DFT results

1. Co3IrNb2 (10-10) surface in P63/mmc, 8.2-Å-thick slab: r2SCAN surface energy 2.68 J/m²
2. Mg4Zn3 (0001) surface in P63/m, 6.9-Å-thick slab: HSE06 (remark: doubtful: it includes the strain energy of another functional's geometry) surface energy 0.66 J/m²
3. AlCNSi (11-20) surface in P3m1, 7.7-Å-thick slab: HSEsol (remark: doubtful: it includes the strain energy of another functional's geometry) surface energy 2.78 J/m²
4. MgPtSn (10-10) surface in P-62m, 4.3-Å-thick slab: r²SCAN+D3(BJ) surface energy 1.29 J/m²
5. OSn2Ti6 (111) surface in Fm-3m, 9.5-Å-thick slab: BEEF-vdW (remark: doubtful: it includes the strain energy of another functional's geometry) surface energy 1.66 J/m²
6. CoPd2 in Immm, (001) surface, 12.1 Å film: MEAM (force field) surface energy 1.95 J/m²
7. CdEuPb (11-20) surface in P63mc, 7.5-Å-thick slab: r2SCAN (remark: doubtful: it includes the strain energy of another functional's geometry) surface energy 0.74 J/m²
8. ordered AlAs0.2Sb0.8 (100) surface in Imm2, 4.3-Å-thick slab: HSE12s+SOC (remark: doubtful: it includes the strain energy of another functional's geometry) surface energy 0.54 J/m²
9. Ir2CoPt in P4mm, (110) surface, 5.7 Å film: PBEsol surface energy 2.96 J/m²
10. Ti2NbIn in Cmcm, (001) surface, 4.7 Å film: r2SCAN (remark: doubtful: the cells may differ in a second way, such as a distortion that only some of them made, so their differences needn't come from the stated change) surface energy 1.75 J/m²
11. Al2In3PSb4 (11-20) surface in R3m, 8.8-Å-thick slab: PBEsol surface energy 0.48 J/m²
12. Ga3In2PSb4 (11-20) surface in R3m, 8.7-Å-thick slab: PET-OMat-S (machine-learned potential) surface energy 0.30 J/m²
13. Co2Fe2Ni (11-20) surface in R3m, 7.4-Å-thick slab: HSE06 (remark: doubtful: it includes the strain energy of another functional's geometry) surface energy 1.78 J/m²
14. OTi6 (100) surface in Cmmm, 8.8-Å-thick slab: PBEsol surface energy 2.13 J/m²
15. Ag7Al3 (110) surface in Pmm2, 4.7-Å-thick slab: r²SCAN+D3(BJ) (remark: doubtful: it includes the strain energy of another functional's geometry) surface energy 1.09 J/m²
16. Ti4Ni2P3 in Amm2, (010) surface, 21.4 Å film: PBEsol surface energy 2.40 J/m²
17. Al3CuRu (110) surface in I4mm, 6.6-Å-thick slab: PBEsol surface energy 1.43 J/m²
18. Cs2F4H2Si (010) surface in C2/m, 11.8-Å-thick slab: r²SCAN-L (remark: doubtful: it includes the strain energy of another functional's geometry) surface energy 0.40 J/m²
19. Mn2Co4Ga2C in I4/mmm, (101) surface, 4.2 Å film: PBEsol+SOC surface energy 2.20 J/m²
20. TaTi3W4 (100) surface in Cmm2, 4.7-Å-thick slab: HISS (remark: doubtful: it includes the strain energy of another functional's geometry) surface energy 3.08 J/m²
21. Co2PtNiCu4 in P3m1, (11-20) surface, 5.1 Å film: EAM (force field) surface energy 2.06 J/m²
22. In2PtSc (100) surface in I4/mmm, 9.0-Å-thick slab: SevenNet-0 (machine-learned potential) surface energy 0.78 J/m²
23. ScHf4Rh5 in P4/mmm, (110) surface, 6.9 Å film: r2SCAN surface energy 1.62 J/m²
24. Au2Ni4Sn7 (001) surface in C2/m, 8.2-Å-thick slab: HSE06 (remark: doubtful: it includes the strain energy of another functional's geometry) surface energy 1.07 J/m²